Calculated properties

According to revTPSS, Ir4Sn3Pb5 (space group P-43m) has a mixing enthalpy with respect to Fm-3m IrSn2 and Fm-3m IrPb2 of 22.07 meV/atom.